According to rev-vdW-DF2, Ag<sub>2</sub>AsF<sub>8</sub> (C2/m) (on the lattice of Ag2SbF8) has a mean nearest-neighbour distance of 1.945 Å and an As-site bond length averaged over the 6 nearest neighbours of 1.778 Å.
According to HSE, AlAsSSe<sub>3</sub> (P1) has a theoretical energy gap of 1.97 eV.
At the PET-OMat-S (machine-learned potential) level, Sn4PbAs2 (P1) shows a lowest optical phonon frequency at Γ (imaginary shown as negative) of 10.61 1/cm.
At the r²SCAN level, La<sub>4</sub>Li<sub>3</sub>Rh (Pmm2) shows a lowest optical phonon frequency at Γ (imaginary shown as negative) of 24.11 1/cm.
According to GGA-PBEsol, GaLu<sub>2</sub>Si<sub>2</sub> (Immm) (remark: without LO-TO splitting) has a top zone-centre optical mode of 416 1/cm.
According to HSE, C<sub>4</sub>N<sub>4</sub>NbTa<sub>6</sub>W (Fmm2) (+2% uniaxial strain along [010]) has an average DOS within approximately ±0.4 eV of the Fermi level of 0.346 states/eV per atom.
According to r2SCAN+rVV10, C<sub>6</sub>H<sub>11</sub>NSe<sub>5</sub> (P1) has a theoretical smallest direct gap of 1.637 eV.
According to PET-MAD-S 1.6 (machine-learned potential), BaHMgN (P6<sub>3</sub>mc) has a mean atomic volume of 17.7 Å³ per atom.